Computed values

When Zr6PtPb2 (P-62m) is calculated with r²SCAN+rVV10, the energy of formation is -0.52 eV per atom.
When Zn$_{2}$GeTe$_{4}$ (I$\bar{4}$2m, no. 121) is calculated with r²SCAN, the energy of formation is -0.33 eV per atom.
When Ba$_{3}$Al$_{2}$Sn$_{2}$ (Immm, no. 71) is calculated with r²SCAN, the energy of formation is -0.64 eV per atom.
When ordered Mg$_{1.5}$Hg$_{0.5}$Rh (P$\bar{3}$m1, no. 164) is calculated with r²SCAN, the energy of formation is -0.40 eV per atom.
We ran r²SCAN on Re$_{7}$Fe$_{3}$ (P2$_{1}$, no. 4) and found that its energy of formation is 0.08 eV per atom.
When ScCrGe$_{2}$ (Pbam, no. 55) is calculated with r²SCAN, the energy of formation is -0.51 eV per atom.
When RbY(SeO$_{4}$)$_{2}$ (I$\bar{4}$, no. 82) is calculated with r²SCAN, the energy of formation is -1.59 eV per atom.
We ran r²SCAN+U on Ca2MnNbO6 (P-1) and found that its energy of formation is -3.02 eV per atom.
We ran r²SCAN+rVV10 on Sr$_{2}$PtGa (R3m, no. 160) and found that its energy of formation is -0.70 eV per atom.
We ran r²SCAN on La$_{2}$(CN$_{2}$)$_{3}$ (C2/c, no. 15) and found that its energy of formation is -0.92 eV per atom. In the lab, La2(CN2)3 (phase not stated) shows a formation enthalpy of -229 kcal/mol (298 K).
When Ba$_{4}$PbBi$_{3}$O$_{12}$ (C2/m, no. 12) is calculated with r²SCAN, the energy of formation is -1.97 eV per atom.
We ran r²SCAN+rVV10 on CuSc$_{5}$Se$_{4}$ (I4/m, no. 87) and found that its energy of formation is -1.51 eV per atom.
When CaRh2Si (P63/mmc) is calculated with r²SCAN, the energy of formation is -0.86 eV per atom.
When Zn$_{3}$MnFe$_{8}$O$_{16}$ (P$\bar{4}$m2, no. 115) is calculated with r²SCAN+U, the energy of formation is -1.74 eV per atom.
We ran MS2 on ordered Ta$_{0.4}$Nb$_{0.6}$ (Fmmm, no. 69) and found that its energy of formation is 0.00 eV per atom.
When CuIn$_{3}$Se$_{5}$ (P1, no. 1) is calculated with r²SCAN+rVV10, the energy of formation is -0.61 eV per atom.
When Mg$_{2}$IrGa$_{3}$ (P6$_{3}$/mmc, no. 194) is calculated with r²SCAN, the energy of formation is -0.41 eV per atom.
We ran r²SCAN+D4 on Nb$_{5}$Se$_{2}$ (I4/mmm, no. 139) and found that its energy of formation is -0.53 eV per atom.
We ran r²SCAN on ReFeSi (Pm) and found that its energy of formation is -0.05 eV per atom.
When K2Ga4O7 (C2/c) is calculated with r²SCAN+rVV10, the energy of formation is -2.02 eV per atom.
We ran r²SCAN on Zr5CuSb3 (P63/mcm) and found that its energy of formation is -0.77 eV per atom.
When KCuSn3 (I4mm) is calculated with r²SCAN, the energy of formation is -0.14 eV per atom.
We ran r²SCAN on SmRhIn (P$\bar{6}$2m, no. 189) and found that its energy of formation is -0.83 eV per atom.
When Os$_{2}$NbGa (Fm$\bar{3}$m, no. 225) is calculated with r²SCAN, the energy of formation is -0.31 eV per atom.